At the ωB97M-V//ωB97X-D3(BJ) level, the gas-phase DI channel e⁻ + WF2Cl3 → 2e⁻ + WFCl3⁺ + F (remark: not checked against measurements) shows a thermochemical threshold Eth(0 K) of 12.83 eV.
According to LAK on r2SCAN geometries, an O atom (bonded to 3 In and 1 Ga; to 2 In and 1 Ga without the defect; 2.85 Å from the defect) at an O vacancy (charge 0; the missing O was bonded to 1 In and 2 Ga; nearest metals In at 1.4 Å, Ga at 2.0 Å, Ga at 2.5 Å, Zn at 3.5 Å and Ga at 3.5 Å) in non-crystalline In–Ga–Zn oxide with [In]:[Ga]:[Zn] = 2:3:1 (remark: such values missed their lab check; a learned potential made the glass) has a nuclear quadrupole coupling constant C_Q of ¹⁷O of 4.23 MHz.
At the transition-state theory on ωB97M-V//r2SCAN+rVV10 level, the reaction O-H* + HfCl4 → O-HfCl3* + HCl at a full inhibitor layer of acetic acid (bound by AcOH + OH* → C2H3O2* + H2O; 6.7 per nm²), less one molecule per cell, on amorphous HfO2 with 6.7 OH per nm² (1.19 nm² cell, gas at 10 Pa) (remark: not checked against measurements; from a constrained structure, not a true saddle; one patch of a glass that a learned potential made; with estimated vibrations) shows an Arrhenius activation energy Ea with the adsorbed state as initial state, T = 250 °C of 1.35 eV, a log10[k(250 °C)/s⁻¹] for the adsorbed precursor state reacting of 0.1 and a log10 of the reaction probability per surface collision at 250 °C of -0.9.
At the DFT-PBEsol level, the band of the antisymmetric deformation of CH3 bonded to Si (6 modes per cell) at the reacting site after the step O-H* + SiMe3Cl → O-SiMe3* + HCl on surface-hydroxylated α-Al2O3(0001) with bridge-bonded OH at an areal density of 15.3 nm⁻² (1.4 nm² cell) (remark: such values missed their lab check in r2SCAN+rVV10; the product may have lower forms) shows an intensity-weighted average harmonic wavenumber of 1403 1/cm.
According to LAK on r2SCAN+rVV10 geometries, 2H-MoSe2:As (P63/mmc, [As] = 6.7×10²⁰ cm⁻³, 2.08% of Se sites) (bulk layered crystal, periodic array of neutral dopants, at the undoped r2SCAN+rVV10 lattice, no spin-orbit coupling) (remark: not checked against measurements; the sampled k-points may miss some valleys) has a depth of the Fermi level below the VBM (pristine host, same hole density, compensating jellium) of 0.293 eV.
According to r2SCAN+rVV10, rock-salt AlN doped with 8.33 at.% B (cation basis) (stress-free, one quasi-random Al44B4N48 cell) has an average Bader charge per Al atom of 2.54 e, an average Bader charge per B atom of 2.26 e and an average Bader charge per N atom of -2.52 e.
According to DFT-r2SCAN, diffusion of interstitial zirconium in 4H-SiC (path: the lowest for long-range travel within one plane, charge +4) (remark: not checked against measurements) has a ΔP_min, lowest principal value of the transition-state elastic dipole tensor less the orientational average of the ground-state one (P > 0 for expansion) of -12.0 eV, a ΔP2 (ΔP1 ≤ ΔP2 ≤ ΔP3), principal values of the saddle-point elastic dipole minus the orientation-averaged ground-state dipole, positive = expansive of -2.6 eV and a highest principal value of the activation elastic dipole tensor (saddle point minus orientation-averaged ground state, positive for expansion) of 11.1 eV.
According to r2SCAN-D4//ωB97X-D3(BJ), the gas-phase dissociation GaCl3(NMe3) → GaCl3 + NMe3 (remark: not checked against measurements) has a bond cleavage energy at 0 K of 1.65 eV.
At the RPBE//rev-vdW-DF2 level, on Ru(0001), the step SiH3OC(CH3)(CHC(CH3)(O))(a) → acac(a) + SiH3(a) (acac: acetylacetonate) (remark: it probably has a faster way to split; only an estimate, as no saddle converged; a reactant or product has no intact minimum) shows a transition-state energy referenced to the vapor-phase reactant of -0.91 eV.
At the DFT-r2SCAN level, interstitial O at the coincidence interface of B20 CoSi(001) with O-terminated α-quartz SiO2(0001) (most stable interstitial site, one solute atom per 1.54 nm², matched at 8:7 surface cells, rotated by 0°, SiO2 strained by 2.9% and 1.8%) (remark: not checked against measurements; an idealized interface, with no sites tried inside the SiO2; the partner has distorted; may not be fully relaxed; the host has moments that may be an artifact; the interface was relaxed in a higher electronic state) shows a segregation energy relative to an interstitial site in bulk CoSi (negative = favourable) of -4.14 eV.
According to r2SCAN+rVV10, the F-terminated α-cristobalite SiO2(101) surface (4.9 F/nm²) after replacement of 1.8 O atoms per nm² with 2 F each (1.63 nm² cell) has a vacuum-level shift ΔE_vac from the unmodified surface, with the slab-interior potential as reference of 0.07 eV.
According to scalar-relativistic r2SCAN, a pair of neutral Mn and Fe atoms in vacuum (lowest electronic state found, relative to the separate atoms) (remark: not checked against measurements) has a V(r = 1.8 Å) of 0.373 eV, a V(r = 2 Å) of -0.570 eV and a V(r = 2.2 Å) of -1.292 eV.
At the r2SCAN+rVV10 level, the reaction Hacac → acac* + H* (by O-H scission; Hacac = acetylacetone (enol)) on model Ru native oxide: disordered RuO2 overlayer on Ru(0001), 3.8 OH per nm² (1.57 nm² cell) (remark: one patch of a glass that a learned potential made) shows an interatomic distance across the newly formed H–O bond in the relaxed product of 1.02 Å.
At the B2GP-PLYP-D3(BJ)//ωB97X-D3(BJ) level, the gas-phase dissociative ionization e⁻ + InMe2(OAc) → InMe(OAc)⁺ + CH3 + 2 e⁻ (remark: not checked against measurements) shows a thermochemical threshold Eth(0 K) of 9.19 eV.
At the HSE06 on r2SCAN geometries level, an H atom (no metal; nearest O at 2.28 and 2.31 Å) with the most spin in its sphere at interstitial H (charge 0; as unbonded H; nearest metals Ga at 2.4 Å, Ga at 2.4 Å, Ga at 2.5 Å, Ga at 2.7 Å and Ga at 3.0 Å) in amorphous-phase Ga2O3 (remark: a learned potential made the glass; this form is never the stable one in HSE06) shows a ¹H Fermi contact hyperfine coupling of 1317 MHz, a ¹H hyperfine coupling tensor principal component (smallest in magnitude) of 1311 MHz, an intermediate-magnitude principal value of the ¹H hyperfine tensor of 1319 MHz and a ¹H hyperfine interaction along the principal axis of strongest coupling of 1323 MHz.
According to DFT-r2SCAN, an O vacancy with added H near the interface of amorphous SiO2 on amorphous InGaZnO4 (model 2) (0.5 Å into the amorphous InGaZnO4 from interface 1) (remark: one site in one model; includes a wider rearrangement of the stack; a lower structure may be missing; the passivant doesn't stay bonded at the defect; not checked against measurements) has a passivation reaction energy referenced to H2 molecules, with the Fermi level at mid-gap of amorphous InGaZnO4 (negative = exothermic) of -1.26 eV.
At the DFT-r2SCAN level, a Ga atom (bonded to 4 O; 3.24 Å from the defect) at an O vacancy (charge 0; the missing O was bonded to 3 In; nearest metals In at 1.8 Å, In at 1.9 Å, In at 2.3 Å, Ga at 3.2 Å and Zn at 3.6 Å) in reduced-density amorphous InGaZnO4 (ρ = 4.75 g cm⁻³) (remark: such values missed their lab check; a learned potential made the glass) shows a ⁷¹Ga quadrupole coupling C_Q (eQV_zz/h) of 18.6 MHz and an asymmetry ηQ of the quadrupole coupling tensor of 0.69.
At the r2SCAN+rVV10//rev-vdW-DF2 level, c-CCCH(O)CHCHCH/Rh(211) (remark: the same calculation in rev-vdW-DF2 missed its lab check; the slab's lower magnetic state isn't used) shows a ΔE_form with H2O, CH4 and H2 gases as the energy reference of 6.64 eV.
At the PBE0-D3(BJ)/SMD//B3LYP-D4 with no outer waters level, the aqueous conversion of [Hg(C2H5NO2)(OH)]⁺ (distorted T-shaped, singlet, ligand bound by 1 amine N and 1 carboxyl O, protonated at carboxyl O) to [Hg(C2H5NO2)(OH)]⁺ (linear, singlet, ligand bound by 1 carboxyl O, protonated at amine N) (ligand, in any protonation state: glycinate) (remark: not checked against measurements) shows a standard Gibbs free energy change at 25 °C of 1.5 kJ mol⁻¹.
According to rev-vdW-DF2 on r2SCAN+rVV10 geometries, the reaction B-N + H2 → B-H + H-N of one molecule with one B-N bond in amorphous SiBCN with 8 at.% H (Si28B24N54C8H10 model) (lowest found in a search over such bonds) (remark: the same calculation in r2SCAN+rVV10 missed its lab check on reaction energies; the glass is a bond-switching model; this glass's gap and easiest reactions may be those of defects) has a ΔE_rxn (vs. free molecule + empty glass, negative = favourable) of -1.42 eV.
At the RPBE//rev-vdW-DF2 level, cyclo[CH2CH2CH2CH2CH2CH2]* → cyclo[CH2CH2CH2CH2CH2CH]* + H* on W(110) shows a transition-state energy referenced to the vapor-phase reactant of 1.28 eV.
At the r2SCAN+rVV10 level, the etch step (*Si)(*SiH)2SiH + HF(g) + HF(g) → (*Si)(*SiH)2SiF + HF(g) + H2(g) (HF replacing H, with a second HF as the proton's relay) on Si(110):H (1 H per top Si) (1.25 nm² cell) (remark: its k-points omit Γ, so the gap may be too wide) shows an E_LUMO − E_vac of the slab (after the step, any gaseous product desorbed) of -3.37 eV.
At the r2SCAN-D4/SMD//B3LYP-D4 level, the aqueous Ge–Si oxidation reaction between H2O2 and the Ge(OH)2F–SiH3 molecular cluster model of SiGe (3 further explicit waters, etchant at 1 mol/L, multistep oxidation) (remark: this method missed its lab check; no saddle was found, so a constrained structure stands in for it) shows a ΔG‡(TS1) vs. separated reactants (Si–O formation, 25 °C) of 31.8 kJ mol⁻¹.
At the r2SCAN+rVV10 level, a shorted capacitor of tetragonal (P4mm) PbTiO3 (001) between SrO-ended SrRuO3(001) electrodes (17 cation planes thick, ending in TiO2, cubic perovskite SrRuO3 strained to fit the film, abrupt single-domain model, with Sn in place of all the outermost cations at its top interface, polarized toward the top interface) (remark: not checked against measurements) shows a strain normal to the interface at the film's mid-thickness, taking bulk with the same in-plane lattice as zero of -4.5 % and an average out-of-plane polar cation–anion displacement in the bulk of 0.41 Å.